At the MACE-MPA-0 (machine-learned potential) level, BaMgZn$_{2}$Al$_{2}$ in P$\bar{3}$m1, no. 164 shows a modulus of rigidity (Hill average) of 22.19 GPa, a Young's modulus (Voigt–Reuss–Hill average) of 56.50 GPa, an elastic constant C$_{11}$ of 87.30 GPa, an elastic constant C$_{12}$ of 30.12 GPa, an elastic constant C$_{13}$ of 22.05 GPa and an elastic constant C$_{33}$ of 59.40 GPa.
According to r2SCAN+D3(BJ)-ATM, Hf$_{2}$Zr$_{2}$S$_{5}$Te$_{3}$ in Pm, no. 6 has a near-Fermi-level density of states (DOS, window half-width ≈ 0.4 eV) of 0.149 states/eV per atom.
According to MACE-MPA-0 (machine-learned potential), TaMo in C2/m, no. 12 has a cell volume per atom of 17 Å³ per atom.
At the PET-OMat-S (machine-learned potential) level, Hg$_{3}$Se$_{2}$Te in P3m1, no. 156 shows a frequency of the lowest Γ-point optical mode (negative values denote imaginary frequencies) of 18.71 cm-1.
According to DFT-r2SCAN, Rb2PdS2 in Immm has an average high-frequency dielectric constant of 5.097 and a static refractive index n(0) averaged over directions of 2.258.
According to DFT-PBEsol, Na$_{2}$LiInBr$_{6}$ in R3, no. 146 has an average high-frequency dielectric constant of 3.216, a static refractive index n(0) averaged over directions of 1.793 and an optical anisotropy Δn (n$_{e}$ − n$_{o}$) of -0.112.
At the DFT-r2SCAN level, BeZn2SeTeS in Cm shows a hole eff. mass (directional harmonic avg.) of 0.347 m_0, a Γ-point frequency of the computational cell's topmost phonon branch of 528.0 cm-1 and a mixing energy relative to BeZn$_{2}$SeTe$_{2}$ and BeZn$_{2}$SeS$_{2}$ in the P3m1 structure of 19.33 meV/atom.
According to DFT-HSE06, BaPdCuAl in R3m, no. 160 has a computed energy gap of 0.0 eV.
According to r2SCAN+D3(BJ), Na$_{2}$TlNbO$_{4}$ in I$\bar{4}$2m, no. 121 (-3% biaxial strain in the (001) plane, other dimensions held) has an E$_{strain}$ of 13.87 meV/atom and an average in-plane stress (σ$_{xx}$ + σ$_{yy}$)/2 (tensile > 0) of -4.992 GPa.
According to r2SCAN+rVV10, YMnIrGe2 in F222 has a magnetization M of 0.7 Bohr magnetons per atom.
At the DFT (LDA) level, LiNbO3-type MgTiO3 in R3c (+1% uniaxial strain along [11-20]) shows a computed lowest direct band-gap energy E$_{dir}$ of 3.560 eV. Experimentally, unstrained MgTiO3 (R-3) has a band gap of 3.7 eV (298 K).
At the DFT-r2SCAN level, KNaOsO$_{4}$ in I$\bar{4}$, no. 82 shows an electron band mass of 2.80 m_0.
At the DFT-HSE06 level, HoCo3B2 in P6/mmm (+3% uniaxial strain along [11-20]) shows a computed energy gap of 0.0 eV.
At the optB88-vdW level, Zr$_{4}$BN$_{3}$ in Pm$\bar{3}$m, no. 221 shows a near-Fermi-level density of states (DOS, window half-width ≈ 0.2 eV) of 0.323 states/eV per atom.
At the DFT-r2SCAN level, V$_{2}$Ni$_{2}$PtPd in Pmm2, no. 25 shows a cell volume per atom of 13 Å³ per atom.
At the PET-MAD-S 1.6+D3(BJ) (machine-learned potential) level, ordered Cd$_{0.125}$Zn$_{0.875}$S in P3m1, no. 156 shows a cell volume per atom of 20 Å³ per atom.
According to DD-RSH-CAM, HgPb$_{2}$I$_{4}$ in C2/m, no. 12 has a computed energy gap of 3.2 eV.
According to DFT-PBEsol, CsZnSbBr5Cl in P1 has a bulk modulus B$_{0}$ of 14 GPa.
According to DFT-PBEsol, Ti$_{2}$VSi$_{2}$ in P4/mbm, no. 127 (+1% uniaxial strain along [110], other dimensions held) has a frequency of the lowest Γ-point optical mode (negative values denote imaginary frequencies) of 139.2 cm-1.
According to ωB97X, Ga$_{2}$AlPAs$_{2}$ in P3m1, no. 156 (at 8 GPa) has a cell volume per atom of 20 Å³ per atom.
At the DFT-PBEsol level, Sc2HfSe4 in Cmmm (remark: without LO-TO splitting) shows a highest Γ-point phonon frequency of 274 cm-1.
According to PET-MAD-S 1.6 (machine-learned potential), Zn$_{2}$Mg$_{2}$SeTe$_{3}$ in R3m, no. 160 has a frequency of the lowest Γ-point optical mode (negative values denote imaginary frequencies) of 31.99 cm-1.
At the DFT-PBEsol level, YInO$_{2}$S in P4mm, no. 99 (remark: doubtful) shows a hole eff. mass (directional harmonic avg.) of 0.667 m_0.
According to DFT-PBEsol, Ba$_{2}$ScLiO$_{4}$ in P4/mmm, no. 123 has a hole eff. mass (directional harmonic avg.) of 0.919 m_0, a modulus of rigidity (Hill average) of 26.35 GPa, a Young's modulus (Voigt–Reuss–Hill average) of 71.27 GPa, an elastic constant C$_{11}$ of 182.5 GPa and an elastic constant C$_{12}$ of 45.89 GPa.